Relaxed structures from a DFT study of Pb on Mo's site in free-standing monolayer 2H-MoS2

They can include metastable forms and reference structures, such as a clean host or a free molecule. Learned potentials proposed many of the starting structures, and made any amorphous part.

A slab (Mo35PbS72), relaxed in r2SCAN+rVV10:
108
Lattice="19.0338 0 0 -9.5169 16.4837 0 0 0 19" pbc="T T F"
Pb 9.475 16.461 7.106
S 0.003 2.237 8.366
S -7.578 15.368 8.364
S 3.25 1.877 8.576
S 7.626 15.392 8.621
S 6.396 1.842 8.707
S 15.859 1.783 8.712
S 4.794 4.618 8.708
S 7.95 4.59 8.75
S 14.262 4.582 8.734
S -1.624 4.684 8.676
S 1.63 4.692 8.655
S -3.18 7.353 8.741
S 0.002 7.375 8.722
S 3.184 7.362 8.737
S -4.739 10.053 8.74
S 11.099 10.06 8.733
S -6.273 12.735 8.675
S -3.129 12.798 8.721
S 9.474 12.842 8.71
S -4.638 15.55 8.654
S -1.549 15.56 8.737
S 9.533 1.833 8.759
S 12.682 1.831 8.755
S 11.104 4.58 8.76
S 6.354 7.339 8.759
S 9.519 7.326 8.76
S 12.688 7.325 8.757
S -1.577 10.078 8.751
S 1.582 10.081 8.762
S 4.739 10.059 8.766
S 7.927 10.067 8.754
S 6.267 12.749 8.764
S 0.005 12.813 8.762
S 3.136 12.8 8.767
S 4.658 15.537 8.764
S 1.564 15.558 8.765
Mo 3.222 0.029 10.092
Mo 1.636 2.776 10.094
Mo -1.548 2.816 10.173
Mo 4.771 2.754 10.221
Mo 0.003 5.525 10.236
Mo -7.853 13.735 10.171
Mo -4.731 13.724 10.234
Mo 6.375 0.004 10.262
Mo 9.513 0 10.318
Mo 12.648 0 10.321
Mo 14.294 2.746 10.282
Mo 7.941 2.755 10.298
Mo 11.109 2.751 10.317
Mo 3.191 5.518 10.263
Mo 6.356 5.499 10.299
Mo 9.523 5.498 10.317
Mo 12.693 5.493 10.31
Mo 15.846 5.517 10.28
Mo -4.756 8.243 10.309
Mo -1.585 8.249 10.302
Mo 1.586 8.246 10.305
Mo 4.757 8.238 10.319
Mo 7.937 8.245 10.317
Mo 11.103 8.245 10.309
Mo -3.165 10.987 10.302
Mo -0.004 10.987 10.322
Mo 3.157 10.978 10.331
Mo 6.325 10.954 10.321
Mo 9.525 11.006 10.281
Mo 12.701 10.965 10.279
Mo -1.583 13.735 10.304
Mo 1.569 13.729 10.331
Mo 4.707 13.706 10.323
Mo 7.851 13.701 10.291
Mo 6.275 16.431 10.292
S -0.013 1.688 11.408
S -8.064 15.63 11.404
S 3.124 1.803 11.699
S 1.588 4.527 11.749
S -4.803 15.595 11.748
S 6.321 1.835 11.818
S 15.938 1.811 11.789
S -1.569 4.578 11.786
S 4.75 4.557 11.819
S 14.294 4.568 11.85
S 0.002 7.308 11.843
S 11.103 10.095 11.849
S -6.338 12.837 11.785
S -3.187 12.832 11.842
S 9.538 12.897 11.788
S 7.773 15.477 11.833
S 9.513 1.84 11.869
S 12.715 1.846 11.864
S 7.93 4.578 11.864
S 11.11 4.582 11.873
S -3.168 7.325 11.859
S 3.166 7.307 11.86
S 6.35 7.319 11.87
S 9.524 7.331 11.873
S 12.691 7.327 11.866
S -4.758 10.078 11.859
S -1.593 10.069 11.87
S 1.573 10.058 11.88
S 4.746 10.052 11.887
S 7.956 10.088 11.863
S -0.02 12.817 11.88
S 3.143 12.803 11.894
S 6.308 12.78 11.866
S -1.606 15.572 11.859
S 1.561 15.568 11.887
S 4.704 15.556 11.867

A slab (Mo35PbS72), relaxed in HSE06:
108
Lattice="18.902 0 0 -9.451 16.3696 0 0 0 19" pbc="T T F"
Pb 9.409 16.346 7.105
S 0.005 2.228 8.373
S -7.515 15.259 8.364
S 3.241 1.873 8.584
S 7.557 15.276 8.626
S 6.357 1.831 8.724
S 15.745 1.77 8.729
S 4.764 4.59 8.725
S -1.612 4.652 8.688
S 1.621 4.662 8.666
S 0.002 7.324 8.737
S 11.021 9.987 8.746
S -6.228 12.647 8.683
S -3.107 12.709 8.734
S 9.403 12.748 8.722
S -4.603 15.443 8.663
S 9.468 1.82 8.777
S 12.593 1.818 8.773
S 11.027 4.547 8.779
S 14.162 4.549 8.751
S 7.896 4.558 8.768
S -3.159 7.302 8.756
S 3.162 7.311 8.754
S 6.31 7.288 8.777
S 9.452 7.273 8.777
S 12.599 7.272 8.773
S -4.706 9.982 8.753
S -1.567 10.008 8.766
S 1.569 10.01 8.779
S 4.703 9.987 8.782
S 7.87 9.995 8.77
S 0.003 12.723 8.778
S 3.109 12.708 8.783
S 6.215 12.655 8.776
S 1.551 15.449 8.783
S 4.618 15.425 8.778
S -1.537 15.452 8.752
Mo 3.202 0.038 10.087
Mo 1.635 2.755 10.09
Mo 4.741 2.737 10.228
Mo -1.533 2.799 10.178
Mo 0.002 5.485 10.241
Mo -7.796 13.641 10.17
Mo -4.7 13.629 10.236
Mo 6.331 0.003 10.267
Mo 9.446 -0.001 10.328
Mo 7.888 2.736 10.308
Mo 11.033 2.732 10.328
Mo 14.195 2.727 10.291
Mo 3.168 5.48 10.27
Mo 6.314 5.462 10.309
Mo 9.458 5.46 10.327
Mo 12.605 5.454 10.319
Mo 15.736 5.477 10.286
Mo -4.724 8.186 10.315
Mo -1.575 8.191 10.309
Mo 1.574 8.187 10.313
Mo 4.723 8.18 10.328
Mo 7.882 8.188 10.326
Mo 11.026 8.188 10.317
Mo -3.145 10.911 10.307
Mo -0.006 10.909 10.33
Mo 3.133 10.9 10.34
Mo 6.278 10.877 10.328
Mo 9.459 10.928 10.286
Mo 12.611 10.889 10.282
Mo -1.574 13.639 10.311
Mo 1.555 13.632 10.34
Mo 4.669 13.608 10.329
Mo 7.788 13.601 10.292
Mo 6.223 16.311 10.295
Mo 3.108 16.367 10.33
S -0.014 1.67 11.393
S -8.017 15.523 11.381
S 3.103 1.79 11.693
S 1.578 4.489 11.744
S -4.775 15.491 11.74
S 6.278 1.82 11.817
S 15.831 1.794 11.786
S -1.557 4.546 11.785
S 4.717 4.525 11.819
S 0.001 7.254 11.842
S 11.026 10.027 11.846
S -6.296 12.749 11.778
S -3.17 12.744 11.838
S 9.47 12.811 11.781
S 7.707 15.36 11.831
S 9.448 1.826 11.872
S 12.628 1.832 11.865
S 7.875 4.546 11.867
S 14.197 4.536 11.85
S 11.034 4.55 11.876
S -3.147 7.274 11.857
S 3.143 7.254 11.86
S 6.306 7.268 11.871
S 9.458 7.281 11.874
S 12.604 7.277 11.866
S -4.727 10.009 11.855
S -1.585 9.999 11.868
S 1.56 9.987 11.881
S 4.712 9.981 11.887
S 7.902 10.019 11.862
S -0.023 12.727 11.88
S 3.117 12.712 11.895
S 6.26 12.689 11.864
S 4.668 15.444 11.866
S -1.598 15.463 11.858
S 1.548 15.458 11.888

A slab (Mo35PbS72, charge +1, net moment 3 μB), relaxed in rev-vdW-DF2:
108
Lattice="19.0201 0 0 -9.5101 16.4719 0 0 0 19" pbc="T T F"
S 6.354 1.837 7.932
S 9.511 1.835 7.93
S 12.667 1.837 7.932
S 0 2.103 7.887
S 4.769 4.583 7.932
S 7.931 4.578 7.933
S 11.091 4.578 7.933
S 14.253 4.583 7.932
S -1.609 4.673 7.915
S 1.611 4.673 7.915
S -3.177 7.344 7.928
S 3.179 7.343 7.928
S 6.346 7.318 7.93
S 9.511 7.315 7.933
S 12.677 7.318 7.93
S 0.001 7.357 7.93
S -4.738 10.047 7.928
S 4.74 10.047 7.928
S -1.578 10.069 7.928
S 1.58 10.069 7.928
S 7.925 10.05 7.932
S 11.097 10.05 7.932
S -6.267 12.74 7.914
S 6.269 12.74 7.915
S -3.137 12.792 7.93
S 0.001 12.804 7.928
S 3.139 12.792 7.93
S -7.686 15.419 7.886
S 7.688 15.42 7.886
S -4.657 15.529 7.914
S 4.658 15.529 7.915
S -1.56 15.552 7.928
S 1.562 15.552 7.928
S 3.172 1.83 7.955
S 15.85 1.83 7.955
S 9.511 12.81 7.954
Pb 0.002 -0.001 9.498
Mo 9.511 0.004 9.503
Mo 7.933 2.748 9.502
Mo 11.089 2.748 9.503
Mo 4.774 2.755 9.502
Mo 14.248 2.755 9.502
Mo -1.624 2.893 9.501
Mo 1.626 2.892 9.501
Mo -3.187 5.529 9.502
Mo 0.001 5.543 9.502
Mo 3.189 5.528 9.502
Mo 6.347 5.495 9.502
Mo 9.511 5.49 9.503
Mo 12.675 5.495 9.503
Mo 4.76 8.233 9.503
Mo 7.925 8.228 9.502
Mo 11.097 8.227 9.502
Mo 14.262 8.233 9.503
Mo -1.587 8.252 9.503
Mo 1.589 8.252 9.503
Mo -6.315 10.946 9.502
Mo 6.317 10.946 9.502
Mo -3.156 10.969 9.503
Mo 0.001 10.981 9.503
Mo 3.158 10.969 9.503
Mo 9.511 10.96 9.502
Mo -7.816 13.617 9.501
Mo 7.818 13.617 9.501
Mo -4.709 13.7 9.502
Mo -1.568 13.72 9.503
Mo 1.57 13.72 9.503
Mo 4.71 13.7 9.502
Mo -6.191 16.432 9.501
Mo 6.192 16.432 9.501
Mo -3.127 16.468 9.502
Mo 3.129 16.468 9.503
S 3.171 1.83 11.048
S 15.851 1.829 11.048
S 9.511 12.811 11.048
S 6.354 1.837 11.072
S 9.511 1.835 11.075
S 12.668 1.837 11.073
S 0.001 2.101 11.114
S 4.769 4.583 11.072
S 7.93 4.578 11.072
S 11.091 4.578 11.073
S 14.253 4.583 11.073
S -1.609 4.672 11.089
S 1.611 4.672 11.089
S -3.177 7.343 11.077
S 3.179 7.343 11.077
S 6.345 7.318 11.075
S 9.511 7.315 11.072
S 12.676 7.318 11.075
S 0.001 7.357 11.075
S -4.738 10.047 11.077
S 4.74 10.047 11.077
S -1.579 10.069 11.078
S 1.58 10.069 11.078
S 7.926 10.051 11.073
S 11.096 10.051 11.072
S -6.268 12.741 11.089
S 6.27 12.741 11.089
S -3.138 12.793 11.075
S 0.001 12.805 11.078
S 3.139 12.793 11.075
S -7.688 15.42 11.114
S 7.691 15.421 11.114
S -4.657 15.529 11.089
S 4.659 15.529 11.089
S -1.561 15.552 11.077
S 1.562 15.552 11.077

A slab (Mo35PbS72, net moment 2 μB), relaxed in rev-vdW-DF2:
108
Lattice="19.0201 0 0 -9.5101 16.4719 0 0 0 19" pbc="T T F"
S 6.36 1.834 7.935
S 9.513 1.835 7.932
S 12.67 1.832 7.934
S 0.024 2.098 7.901
S 4.768 4.591 7.935
S 7.932 4.58 7.932
S 11.095 4.578 7.933
S 14.259 4.578 7.935
S -1.603 4.673 7.913
S 1.616 4.686 7.915
S -3.177 7.344 7.927
S 6.345 7.322 7.932
S 9.512 7.32 7.933
S 12.677 7.319 7.931
S -0.001 7.359 7.929
S 3.176 7.353 7.923
S -4.738 10.049 7.927
S 4.728 10.044 7.924
S -1.582 10.067 7.925
S 1.572 10.068 7.925
S 7.921 10.057 7.933
S 11.094 10.06 7.934
S -6.264 12.747 7.913
S 6.244 12.727 7.913
S -3.137 12.791 7.928
S -0.005 12.799 7.925
S 3.123 12.784 7.926
S -7.678 15.444 7.9
S 7.644 15.397 7.888
S -4.642 15.528 7.915
S -1.554 15.546 7.923
S 1.552 15.545 7.925
S 4.632 15.516 7.913
S 3.185 1.839 7.958
S 15.862 1.819 7.961
S 9.506 12.828 7.96
Mo 11.093 2.748 9.501
Mo 14.257 2.746 9.501
Mo 4.775 2.757 9.501
Mo 7.936 2.752 9.501
Mo -1.609 2.896 9.5
Mo 1.637 2.902 9.501
Mo -3.182 5.531 9.501
Mo 0.003 5.549 9.501
Mo 3.189 5.548 9.501
Mo 6.351 5.498 9.501
Mo 9.513 5.493 9.501
Mo 12.678 5.494 9.501
Mo -4.756 8.235 9.501
Mo 4.753 8.237 9.501
Mo 7.926 8.233 9.501
Mo 11.096 8.233 9.501
Mo -1.589 8.254 9.501
Mo 1.586 8.256 9.501
Mo 6.3 10.938 9.501
Mo -6.311 10.951 9.501
Mo -3.156 10.968 9.501
Mo -0.005 10.978 9.502
Mo 3.147 10.965 9.501
Mo 9.507 10.975 9.501
Mo -7.806 13.632 9.5
Mo 7.786 13.61 9.5
Mo -4.702 13.7 9.501
Mo -1.567 13.718 9.501
Mo 1.559 13.715 9.501
Mo 4.687 13.687 9.501
Mo -6.177 16.438 9.5
Mo 6.167 16.409 9.5
Mo -3.11 16.459 9.501
Mo 0 16.47 9.501
Mo 3.111 16.459 9.501
Pb 9.483 16.454 9.5
S 3.185 1.839 11.043
S 15.862 1.818 11.04
S 9.506 12.829 11.04
S 6.359 1.834 11.067
S 9.513 1.835 11.071
S 12.67 1.831 11.069
S 0.024 2.097 11.1
S 4.768 4.59 11.067
S 7.932 4.58 11.07
S 11.095 4.578 11.07
S 14.259 4.578 11.068
S -1.603 4.673 11.089
S 1.616 4.685 11.087
S -3.177 7.344 11.076
S 6.345 7.322 11.071
S 9.512 7.32 11.07
S 12.677 7.319 11.072
S -0.001 7.359 11.074
S 3.176 7.352 11.079
S -4.739 10.049 11.076
S 4.728 10.044 11.078
S -1.582 10.067 11.078
S 1.572 10.068 11.078
S 7.921 10.058 11.068
S 11.094 10.061 11.068
S -6.265 12.748 11.088
S 6.245 12.727 11.088
S -3.137 12.791 11.074
S -0.005 12.799 11.078
S 3.124 12.785 11.077
S -7.679 15.444 11.1
S 7.645 15.397 11.112
S -4.643 15.528 11.087
S -1.554 15.546 11.079
S 1.552 15.545 11.078
S 4.633 15.516 11.089

A slab (Mo35PbS72, charge -1, net moment 1 μB), relaxed in rev-vdW-DF2:
108
Lattice="19.0201 0 0 -9.5101 16.4719 0 0 0 19" pbc="T T F"
S 6.354 1.828 7.936
S 9.512 1.831 7.934
S 12.675 1.829 7.937
S -0.009 2.122 7.896
S 4.762 4.584 7.937
S 7.929 4.576 7.934
S 11.095 4.575 7.935
S 14.263 4.58 7.937
S -1.607 4.7 7.911
S 1.609 4.679 7.918
S 6.343 7.319 7.933
S 9.511 7.317 7.934
S 12.68 7.318 7.934
S -3.175 7.355 7.926
S 0.002 7.367 7.928
S 3.175 7.35 7.925
S -4.731 10.049 7.925
S 4.732 10.046 7.925
S -1.577 10.072 7.925
S 1.576 10.07 7.925
S 7.921 10.055 7.937
S 11.103 10.055 7.936
S -6.263 12.739 7.918
S 6.262 12.738 7.918
S -3.136 12.791 7.928
S -0.002 12.8 7.925
S 3.13 12.785 7.927
S -7.692 15.426 7.907
S 7.663 15.42 7.896
S -4.651 15.525 7.917
S -1.558 15.543 7.925
S 1.552 15.542 7.925
S 4.633 15.513 7.911
S 3.173 1.835 7.959
S 15.873 1.817 7.971
S 9.507 12.806 7.958
Pb 19.015 0 9.497
Mo 4.769 2.749 9.501
Mo 7.932 2.747 9.501
Mo 11.093 2.745 9.501
Mo 14.264 2.745 9.501
Mo -1.606 2.929 9.501
Mo 1.637 2.896 9.501
Mo -3.183 5.548 9.501
Mo 3.184 5.545 9.502
Mo 6.346 5.494 9.501
Mo 9.512 5.489 9.501
Mo 12.679 5.492 9.501
Mo 0 5.561 9.501
Mo -4.751 8.24 9.501
Mo 4.752 8.237 9.502
Mo 7.925 8.229 9.501
Mo 11.097 8.229 9.501
Mo -1.586 8.261 9.502
Mo 1.588 8.259 9.502
Mo -6.298 10.943 9.501
Mo 6.299 10.942 9.501
Mo -3.151 10.969 9.501
Mo 0 10.981 9.502
Mo 3.151 10.965 9.501
Mo 9.513 10.968 9.501
Mo -7.82 13.619 9.501
Mo 7.821 13.607 9.501
Mo -4.7 13.695 9.501
Mo -1.566 13.715 9.501
Mo 1.561 13.713 9.501
Mo 4.692 13.691 9.501
Mo -6.191 16.432 9.501
Mo 6.168 16.397 9.501
Mo -3.114 16.454 9.501
Mo -0.002 16.466 9.501
Mo 3.111 16.453 9.501
S 3.173 1.835 11.043
S 15.873 1.817 11.031
S 9.507 12.807 11.044
S 6.354 1.828 11.067
S 9.512 1.831 11.069
S 12.675 1.829 11.066
S -0.009 2.119 11.104
S 4.762 4.584 11.066
S 7.929 4.576 11.069
S 11.095 4.575 11.068
S 14.263 4.579 11.066
S -1.607 4.699 11.092
S 1.609 4.679 11.085
S 6.343 7.319 11.069
S 9.511 7.317 11.068
S 12.68 7.318 11.069
S -3.175 7.355 11.077
S 0.002 7.367 11.075
S 3.175 7.35 11.078
S -4.731 10.049 11.078
S 4.732 10.047 11.078
S -1.577 10.072 11.078
S 1.576 10.07 11.078
S 7.921 10.055 11.066
S 11.103 10.055 11.066
S -6.264 12.74 11.084
S 6.262 12.739 11.084
S -3.136 12.791 11.075
S -0.002 12.8 11.078
S 3.13 12.785 11.075
S -7.693 15.427 11.093
S 7.665 15.421 11.104
S -4.652 15.525 11.085
S -1.558 15.543 11.078
S 1.552 15.542 11.077
S 4.634 15.513 11.091

A slab (Mo35PbS72, charge -2), relaxed in rev-vdW-DF2:
108
Lattice="19.0201 0 0 -9.5101 16.4719 0 0 0 19" pbc="T T F"
S 6.349 1.826 7.936
S 9.51 1.829 7.932
S 12.672 1.826 7.936
S 0 2.11 7.9
S 4.757 4.584 7.936
S 7.926 4.575 7.933
S 11.095 4.575 7.933
S 14.264 4.584 7.936
S -1.606 4.684 7.914
S 1.607 4.683 7.914
S 6.34 7.321 7.932
S 9.51 7.32 7.933
S 12.681 7.321 7.932
S -3.171 7.353 7.922
S 0 7.365 7.925
S 3.172 7.353 7.922
S -4.727 10.048 7.922
S 4.728 10.048 7.922
S -1.575 10.071 7.922
S 1.575 10.071 7.922
S 7.918 10.06 7.936
S 11.102 10.06 7.936
S -6.256 12.738 7.914
S 6.257 12.738 7.914
S -3.131 12.789 7.925
S 0 12.8 7.922
S 3.132 12.789 7.925
S -7.683 15.416 7.9
S 7.685 15.417 7.901
S -4.651 15.521 7.914
S -1.556 15.541 7.922
S 1.556 15.541 7.922
S 4.651 15.521 7.914
S 3.166 1.827 7.962
S 15.855 1.827 7.963
S 9.51 12.817 7.963
Pb 0.002 0.001 9.501
Mo 4.762 2.749 9.499
Mo 7.929 2.745 9.499
Mo 11.091 2.745 9.499
Mo 14.259 2.748 9.499
Mo -1.626 2.905 9.5
Mo 1.627 2.904 9.5
Mo 3.179 5.55 9.499
Mo 6.342 5.494 9.499
Mo 9.51 5.49 9.499
Mo 12.678 5.494 9.499
Mo -3.179 5.55 9.499
Mo 0 5.56 9.499
Mo -4.747 8.24 9.499
Mo 4.748 8.24 9.499
Mo 7.923 8.232 9.499
Mo 11.097 8.232 9.499
Mo -1.585 8.261 9.499
Mo 1.586 8.261 9.499
Mo -6.292 10.943 9.499
Mo 6.293 10.943 9.499
Mo -3.148 10.968 9.499
Mo 0 10.981 9.499
Mo 3.148 10.968 9.499
Mo 9.51 10.974 9.499
Mo -7.807 13.611 9.5
Mo 7.808 13.612 9.5
Mo -4.695 13.691 9.499
Mo -1.562 13.714 9.499
Mo 1.563 13.714 9.499
Mo 4.695 13.691 9.499
Mo -6.182 16.428 9.5
Mo -3.114 16.449 9.499
Mo 3.114 16.449 9.499
Mo 6.183 16.427 9.5
Mo 0 16.463 9.499
S 3.166 1.827 11.037
S 15.855 1.827 11.037
S 9.51 12.816 11.036
S 6.349 1.827 11.062
S 9.51 1.829 11.065
S 12.671 1.826 11.063
S 0 2.11 11.1
S 4.757 4.585 11.063
S 7.926 4.575 11.064
S 11.095 4.575 11.065
S 14.264 4.584 11.063
S -1.607 4.685 11.085
S 1.607 4.684 11.085
S 6.34 7.321 11.065
S 9.51 7.32 11.064
S 12.681 7.321 11.065
S -3.171 7.353 11.076
S 0 7.366 11.073
S 3.172 7.353 11.076
S -4.727 10.048 11.076
S 4.727 10.048 11.076
S -1.575 10.072 11.075
S 1.575 10.072 11.075
S 7.918 10.06 11.063
S 11.103 10.06 11.063
S -6.256 12.737 11.085
S 6.256 12.738 11.085
S -3.131 12.789 11.073
S 0 12.8 11.075
S 3.131 12.789 11.073
S -7.683 15.416 11.1
S 7.684 15.417 11.099
S -4.65 15.521 11.085
S -1.556 15.541 11.076
S 1.556 15.541 11.076
S 4.65 15.521 11.085
